Computed values

compound, symmetry, case, method, remark, result, measured
RaCaScPO6, F-43m, -, DFT (PBEsol), -, isotropic shear modulus μ (Hill approximation) 55.99 GPa; VRH-averaged elastic modulus E 152.0 GPa; elastic constant C11 292.5 GPa; elastic constant C12 120.3 GPa; elastic constant C44 41.67 GPa, -
LaSc2Si4 (lanthanum scandium silicide), Immm, -1.5% equibiaxial strain in (001), hybrid DFT (HSE06), -, computed Eg 0.00 eV, -
CrPt4Ni3 intermetallic, I4/mmm, [001] axis strained uniaxially by -1.2%, DFT (PBEsol), -, a 3.802 Å; lattice constant c 14.29 Å; ρ_calc 16.20 g cm⁻³; mean nearest-neighbour (NN) spacing 2.599 Å; shortest center-to-vertex distance in the Ni coordination polyhedron 2.597 Å; distance from nickel to the furthest atom in its first coordination sphere 2.689 Å, -
Na2Li2MgZnTe4, Cm, [010] axis strained uniaxially by +1.2%, r2SCAN+rVV10, -, hole conductivity effective mass (directional harmonic mean) 0.584 m_0; total energy per atom referenced to zero strain 0.552 meV/atom; uniaxial tensile stress (negative in compression) 0.548 GPa, -
Nb2Ni intermetallic, Cmmm, Cmmm atomic arrangement, optB86b-vdW, doubtful: it includes the strain energy of another functional's geometry, energy per atom referenced to the Fmmm atomic arrangement 91.32 meV/atom, -
LaLuSi2 (lanthanum lutetium silicide), Amm2, -, PET-OMat-S (machine-learned potential), -, heat of formation -0.71 eV atom⁻¹, -
HgAl2Po4, I-4, -, PET-MAD-S 1.6+D3(BJ) (machine-learned potential), -, lowest Γ-point phonon frequency excluding acoustic modes (imaginary reported as negative) 30.94 cm-1, -
YWAs3 (yttrium tungsten arsenide), P21/m, -, MS2, doubtful: it includes the strain energy of another functional's geometry, heat of formation -0.13 eV atom⁻¹, -
MgGaSiN3, Cc, "+2% biaxial strain in (001), no Poisson relaxation", DFT (PBEsol), -, hole conductivity effective mass (directional harmonic mean) 1.309 m_0; total energy per atom referenced to zero strain 11.66 meV/atom; mean in-plane stress σ∥ (positive = tensile) 8.396 GPa, -
Ni8N (nickel nitride), Fm-3m, non-spin-polarized, DFT (r2SCAN), -, D(E) averaged from about 0.2 eV below to about 0.2 eV above EF 1.453 states/eV per atom, -
NaBaZnSb (sodium barium zinc antimonide), F-43m, -, hybrid DFT (HSE06), -, bulk modulus K 25 GPa, -
Mg2Pt9Ir intermetallic, P4/mmm, -, vdW-DF2, doubtful, largest on-site spin moment 0.001 μB, -
Ga4Al2As3P3, P3m1, -, DFT (PBEsol), doubtful, direction-averaged optical dielectric constant 11.07; polarization-averaged long-wavelength refractive index 3.327, -
SbAs3Se2Te4, Pm, -, r2SCAN+D3(BJ), -, median ħω of optical transitions 1.896 eV, -
TaPtS4 (tantalum platinum sulfide), P2/m, -, rev-vdW-DF2, -, D(E) averaged from about 0.2 eV below to about 0.2 eV above EF 0.556 states/eV per atom, -
PtLi7 intermetallic, Fm-3m, fixed PtAg7 cell, DFT (r2SCAN), -, D(E) averaged from about 0.2 eV below to about 0.2 eV above EF 0.348 states/eV per atom, -
Cd3MgS3Se, P4/mmm, -, PET-MAD-S 1.6 (machine-learned potential), -, heat of formation -0.93 eV atom⁻¹, -
ZrTi2Pd5, P4/mmm, -, hybrid DFT (HSE06), -, D(E) averaged from about 0.4 eV below to about 0.4 eV above EF 0.470 states/eV per atom, -
beta-MnO2, P42/mnm, -0.75% equibiaxial strain in (001), TASK, -, total magnetic moment per atom 0.00 μB/atom, -
Zr5Mn3 intermetallic, P4/mmm, -, DFT-LDA, -, volume 16.5 Å^3/atom, -
Hf2Nb3MoN6 (hafnium niobium molybdenum nitride), Amm2, -2% equibiaxial strain in (001), hybrid DFT (HSE06), -, computed Eg 0.00 eV, -
GdAgSe2 (gadolinium silver selenide), I41md, at 6 GPa, HSE12, -, computed Eg 1.13 eV, -
Rh4Au2Ni5 intermetallic, P-1, -, MACE-MPA-0 (machine-learned potential), -, heat of formation 0.11 eV atom⁻¹, -
NpNi2Si2 (neptunium nickel silicide), I4/mmm, +0.75% equibiaxial strain in (110), DFT (PBEsol), -, a 3.868 Å; mean nearest-neighbour (NN) spacing 2.425 Å; distance from silicon to the furthest atom in its first coordination sphere 2.393 Å; out-of-plane strain ε⊥ for the (110) orientation -0.740 %, "unstrained NpNi2Si2 (ThCr2Si2 type, I4/mmm): a = 3.935, c = 9.466 Å"